When an In atom (neighbours O at 2.12, 2.15, 2.19, 2.20, 2.22 and 2.35 Å; nearest metal Zn at 2.92 Å) in amorphous indium gallium zinc oxide with an atomic ratio of In:Ga:Zn = 2:2:1 (sample 3, generated by quenching, no defect introduced) is calculated with LAK ΔSCF on r2SCAN geometries (remark: not checked against measurements; a learned potential made the glass), the In 3d core-level shift (CLS) from the mean In binding energy in the pristine film is -0.27 eV. We ran LAK ΔSCF on r2SCAN geometries on an In atom (neighbours O at 2.05, 2.15, 2.15, 2.16 and 2.33 Å; nearest metal In at 3.16 Å; 2.83 Å from the defect) at an O vacancy (charge +2; the missing O was bonded to 3 In; nearest metals In at 2.5 Å, In at 2.7 Å, In at 2.8 Å, In at 2.9 Å and In at 3.6 Å) in am-In2O3 (remark: not checked against measurements; a learned potential made the glass; without the cell's charged background, about 0.2 eV higher per unit of positive charge) and found that its In 3d core-level shift (CLS) from the mean In binding energy in the pristine film is 0.42 eV. We ran r2SCAN ΔSCF on interstitial As in CuAu-I ordered In0.5Ga0.5As (In and Ga in alternate (001) planes (the real alloy is mostly random), charge +1, atom: In with 4 As at 2.63 to 2.69 Å, 4.1 Å from the defect) (remark: such values missed their lab check, which had only other elements; one k-point can split like atoms by about 0.3 eV) and found that its ΔBE(In 3d) vs. defect-free bulk is 0.32 eV, its initial-state In 3d binding-energy shift with respect to the pristine crystal is 0.35 eV and its core-hole screening component of the indium 3d XPS chemical shift vs. the defect-free crystal is -0.03 eV. We ran HSE06 ΔSCF on an In atom (bonded to 1 O at 2.25 Å and 3 As at 2.59 to 2.65 Å; bonded to the added O; 5.5 Å into the In0.5Ga0.5As from the interface) at O on As's site with added H (charge 0; 4.4 Å into the In0.5Ga0.5As from the interface) in a stack of As-terminated In0.5Ga0.5As(001) capped with Al2O3 (remark: atoms' shifts narrowly missed their lab check; one small model of the interface; the alloy is an ordered stand-in) and found that its In 3d binding energy shift with respect to the same atom without the defect is 0.33 eV. When an In atom (neighbours O at 2.03, 2.07, 2.11, 2.23 and 2.40 Å; nearest metal Ga at 3.02 Å) in low-density amorphous structure of InGaZnO4 at 4.75 grams per cubic centimetre (sample 1, generated by quenching, no defect introduced) is calculated with HSE06 ΔSCF on r2SCAN geometries (remark: not checked against measurements; a learned potential made the glass), the In 3d core-level shift (CLS) from the mean In binding energy in the pristine film is -0.03 eV. When an In atom (with a share of the trapped electrons; neighbours O at 2.17, 2.20, 2.26 and 2.28 Å; nearest metal In at 3.18 Å; 5.02 Å from the defect) at interstitial H (charge -1; as a hydroxyl; nearest metals Zn at 2.5 Å, In at 2.7 Å, In at 2.7 Å, In at 2.9 Å and Ga at 3.1 Å) in amorphous indium gallium zinc oxide with an atomic ratio of In:Ga:Zn = 4:2:3 is calculated with HSE06 ΔSCF on r2SCAN geometries (remark: not checked against measurements; a learned potential made the glass; it may ionize in a larger cell; metals trap two of the electrons, and in HSE06 such forms are almost never as stable as charge +1; without the cell's charged background, about 0.2 eV higher per unit of positive charge), the In 3d core-level shift (CLS) from the mean In binding energy in the pristine film is -0.40 eV. When an In atom (with a share of the trapped electrons; neighbours O at 2.14, 2.15, 2.19, 2.25 and 2.41 Å; nearest metal In at 2.85 Å; 1.7 Å from the defect) at an O vacancy (charge 0; the missing O was bonded to 2 In, 1 Ga and 1 Zn; nearest metals In at 1.5 Å, In at 1.7 Å, Ga at 2.3 Å, Zn at 2.9 Å and Ga at 3.4 Å) in amorphous In-Ga-Zn oxide (In:Ga:Zn = 3:1:2) is calculated with LAK ΔSCF on r2SCAN geometries (remark: not checked against measurements; a learned potential made the glass; includes a lasting rearrangement of the glass), the In 3d core-level shift (CLS) from the mean In binding energy in the pristine film is -0.33 eV. We ran r2SCAN ΔSCF on HSE06 geometries on an In atom (bonded to 6 O at 2.15 to 2.49 Å; 3.1 Å from the defect's centre; 0.7 Å into the amorphous InGaZn4O7 from the interface) at an O vacancy with added 2 F (charge 0; 0.9 Å into the amorphous Al2O3 from the interface) in a stack of Al2O3 on InGaZn4O7 (both amorphous) (remark: atoms' shifts narrowly missed their lab check; one small model of the interface) and found that its EB − ⟨EB⟩ for In 3d (average taken inside the amorphous InGaZn4O7 without the defect) is 0.65 eV.